First-principles data

## Nb(100) [Im-3m] on a Gd3NbO7(010) [Cmcm] substrate
r2SCAN+rVV10 results
shortest distance across: 2.11 Å
interface dipole: 0.0708 eV

## I41/amd Sn(101) on R-3m KPrO2(10-14), fit 3
r2SCAN+rVV10 results
shortest distance across: 2.10 Å
interface dipole: 1.84 eV

## Fm-3m Pb(100) on Fm-3m RbI(100)
r2SCAN+rVV10 results
shortest distance across: 3.78 Å
interface dipole: 0.472 eV

## I4/mmm In(101) on Ia-3 Y2O3(110)
r2SCAN+rVV10 results
shortest distance across: 2.20 Å
interface dipole: 1.81 eV

## Fm-3m CaTe(100) on I-42d SiO2(001), fit 2
r2SCAN+rVV10 results
shortest distance across: 2.21 Å

## ThSe(100) [Fm-3m] on a BaHCl(001) [P4/nmm] substrate
r2SCAN+rVV10 results
shortest distance across: 2.93 Å
interface dipole: 0.153 eV

## AgAlTe2(101) [I-42d] on a CrSi2(10-10) [P6_222] substrate, fit 2
r2SCAN+rVV10 results
shortest distance across: 2.59 Å

## ScSb(100) [Fm-3m] on a Bi2Se3O10(11-1) [C2/c] substrate
r2SCAN+rVV10 results
shortest distance across: 1.98 Å
interface dipole: -0.0185 eV

## V2AlC(10-10) [P6_3/mmc] on a CaTe(100) [Fm-3m] substrate
r2SCAN+rVV10 results
shortest distance across: 2.72 Å
interface dipole: 0.808 eV

## Sb2Te(0001) [P-3m1] on a BiVO4(010) [Pbcn] substrate
r2SCAN+rVV10 results
shortest distance across: 3.00 Å
interface dipole: -0.704 eV

## C(0001) [P6_3/mmc] on an Au2O3(110) [Fdd2] substrate
r2SCAN+rVV10 results
shortest distance across: 1.44 Å
interface dipole: -1.71 eV

## Pt(100) [Fm-3m] on a BaTiO3(100) [Amm2] substrate
r2SCAN+rVV10 results
shortest distance across: 2.10 Å
interface dipole: 1.24 eV

## Pt(111) [Fm-3m] on a Zr2N2S(0001) [P6_3/mmc] substrate
r2SCAN+rVV10 results
shortest distance across: 2.07 Å
interface dipole: 1.40 eV

## Ba2BiSbO6(01-12) [R-3] on a NaBr(100) [Fm-3m] substrate
r2SCAN+rVV10 results
shortest distance across: 2.25 Å

## BN(110) [F-43m] on a C(110) [Fd-3m] substrate
r2SCAN+rVV10 results
shortest distance across: 1.52 Å

## Al(110) [Fm-3m] on a LaScO3(100) [Pnma] substrate
r2SCAN+rVV10 results
shortest distance across: 1.78 Å
interface dipole: 1.14 eV

## PtGe2(110) [Pnnm] on a MgWO4(110) [P2/c] substrate
r2SCAN+rVV10 results
shortest distance across: 1.89 Å
interface dipole: -0.777 eV

## CuS(0001) [P6_3/mmc] on a Zn2V2O7(021) [C2/m] substrate
r2SCAN+rVV10 results
shortest distance across: 1.94 Å

## Cu(111) [Fm-3m] on a MgO(100) [Fm-3m] substrate
r2SCAN+rVV10 results
shortest distance across: 2.41 Å
interface dipole: 1.81 eV

## Hf3AlN(001) [Cmcm] on a ThO2(111) [Fm-3m] substrate
r2SCAN+rVV10 results
shortest distance across: 1.95 Å
interface dipole: 1.66 eV

## AlB2(10-12) [P6/mmm] on a BiCuS2(001) [Pnma] substrate
r2SCAN+rVV10 results
shortest distance across: 2.07 Å
interface dipole: -1.19 eV

## Al(100) [Fm-3m] on a ZrO2(100) [P4_2/nmc] substrate, fit 4
r2SCAN+rVV10 results
shortest distance across: 1.82 Å
interface dipole: 1.93 eV

## Ti2AlN(0001) [P6_3/mmc] on a BaO(100) [Fm-3m] substrate
r2SCAN+rVV10 results
shortest distance across: 2.01 Å
interface dipole: 2.95 eV

## Ta(110) [Im-3m] on a Li3P(0001) [P6_3/mmc] substrate
r2SCAN+rVV10 results
shortest distance across: 2.55 Å
interface dipole: 3.11 eV

## Fm-3m Ag(100) on P4/nmm SrTiN2(001)
r2SCAN+rVV10 results
shortest distance across: 2.52 Å
interface dipole: 2.19 eV

## Ti5Si4(001) [P4_12_12] on a Ca4As2O(001) [I4/mmm] substrate
r2SCAN+rVV10 results
shortest distance across: 2.54 Å
interface dipole: 0.793 eV

## Pm-3m MgPd(110) on I-42d SiO2(101)
r2SCAN+rVV10 results
shortest distance across: 1.93 Å

## Al(111) [Fm-3m] on a SrMg2Bi2(0001) [P-3m1] substrate
r2SCAN+rVV10 results
shortest distance across: 2.82 Å
interface dipole: 0.632 eV

## Ir2Si(010) [Pnma] on a GeTe(110) [Fm-3m] substrate
r2SCAN+rVV10 results
shortest distance across: 2.44 Å
interface dipole: 0.491 eV

## Ti2AlC(0001) [P6_3/mmc] on a K2Pt(111) [Fm-3m] substrate
r2SCAN+rVV10 results
shortest distance across: 2.64 Å
interface dipole: 2.83 eV

## Au(100) [Fm-3m] on a LaSeF(10-14) [P6_3/mmc] substrate, fit 3
r2SCAN+rVV10 results
shortest distance across: 2.54 Å
interface dipole: 1.43 eV

## Mg(10-11) [P6_3/mmc] on a HfO2(110) [Pca2_1] substrate
r2SCAN+rVV10 results
shortest distance across: 1.97 Å
interface dipole: 1.18 eV